First-principles data

According to Boltzmann equation in PET-MAD, on a structure that the potential relaxed and DFT didn't, ZnWN2 [P63mc, no. 186] (temperature: 300) has a share of the lattice thermal conductivity that is tunnelling between modes at 300 K by the Boltzmann equation in a learned potential of 0.46 %, a share of the heat-carrying phonons' scattering that is by four-phonon collisions at 300 K by the Boltzmann equation in a learned potential of 7.3 %, a free path beyond which half of the heat is carried at 300 K by the Boltzmann equation in a learned potential of 40.6 nm, a lattice thermal conductivity along a at 300 K by the Boltzmann equation in a learned potential of 32.25 W/(m K), a lattice thermal conductivity along b at 300 K by the Boltzmann equation in a learned potential of 32.25 W/(m K) and a lattice thermal conductivity along c at 300 K by the Boltzmann equation in a learned potential of 10.34 W/(m K).
At the DFT-r2SCAN level, Tl3InSb2Te2Se4 [C2/m, no. 12] shows a shear modulus of 18 GPa and a Young's modulus of 46 GPa.
At the DFT-r2SCAN level, Hf4Ru7As6 [Im-3m, no. 229] shows an energy of formation of -0.71 eV/atom.
According to DFT-r2SCAN, NiO2 [Pnnm, no. 58] has a net moment of 0.00 μB/atom.
At the DFT-r2SCAN level, Cs3Nb2SbO6F6 [P2/c, no. 13] shows a net moment of 0.00 μB/atom.
According to DFT-HSE06, α-Gd2Si2O7 (remark: without scattering by spins) has a lattice thermal conductivity in its best direction at 300 K by the Boltzmann equation in HSE06 of 1.84 W/(m K).
At the DFT-r2SCAN level, Sc3Hf4N8 [C2/m, no. 12] shows a plasma energy in r2SCAN of 3.91 eV, a resistivity at 300 K of a square wire 8 nm wide in r2SCAN of 38.1 μΩ cm, a phonon-limited resistivity at 77 K by Ziman's formula in r2SCAN of 1.74 μΩ cm, a Drude lifetime of the electrons at 300 K of 14.8 fs, a rise of the phonon-limited resistivity with temperature at 300 K in r2SCAN of 0.475 % per K and a ratio of the highest to the lowest resistivity by direction in r2SCAN of 1.05.
At the DFT-r2SCAN level, Hf4NH5 [R3m, no. 160] shows an energy of formation of -0.81 eV/atom.
According to DFT-r2SCAN, Cs5SiBiAs2 [P21/m, no. 11] has a density of 4.49 g/cm³, an energy above competing phases of 34 meV/atom and a cohesive energy of 2.31 eV/atom.
At the Boltzmann equation in PET-OMat, on a structure that the potential relaxed and DFT didn't level, Ni3B2O6 [Pnnm, no. 58] (temperature: 300) shows a mean lattice thermal conductivity at 300 K by the Boltzmann equation in a learned potential of 9.44 W/(m K), a lattice thermal conductivity in its best direction at 300 K by the Boltzmann equation in a learned potential of 10.08 W/(m K), a lattice thermal conductivity in its worst direction at 300 K by the Boltzmann equation in a learned potential of 9.09 W/(m K), a ratio of the best direction's lattice thermal conductivity to the worst's at 300 K by the Boltzmann equation in a learned potential of 1.11, a mean lattice thermal conductivity with one isotope of each element at 300 K by the Boltzmann equation in a learned potential of 9.66 W/(m K) and a mean width of the phonons, as a share of their frequency, at 300 K by the Boltzmann equation in a learned potential of 1.47 %.
According to DFT-r2SCAN, Sc2OSe2 [C2/m, no. 12] (temperature: 300, carriers: electrons, doping: 19) has a mobility of electrons at 300 K by AMSET along the second-best axis of 29 cm²/(V s), a share of polar phonons in the pure crystal's scattering of electrons at 300 K of 96 %, a rate at which polar phonons scatter electrons in the pure crystal at 300 K of 68.5 per ps, a mobility with 10¹⁹ electrons per cm³ at 300 K by AMSET of 29 cm²/(V s), a conductivity with 10¹⁹ electrons per cm³ at 300 K by AMSET of 46 S/cm and a peak power factor with electrons at 300 K by AMSET along the best axis of 36.4 μW/(cm K²).
At the rev-vdW-DF2 level, ZnAs2Cl2 [P-3m1, no. 164] shows a volume of 23.3 Å³/atom.
At the DFT-r2SCAN level, Y2Se3 [Immm, no. 71] (non-spin-polarized) shows a calculated band gap of 1.72 eV.
According to DFT-r2SCAN, V3MoN4 [P63/mmc] has a shear modulus of 248 GPa and a Young's modulus of 594 GPa.
According to r2SCAN+rVV10, TiNbS4 [P63/mmc, no. 194] has an energy of formation of -1.37 eV/atom.
At the r2SCAN+rVV10 level, Na6CaPdSc2O8 [P-1, no. 2] shows a net moment of 0.00 μB/atom.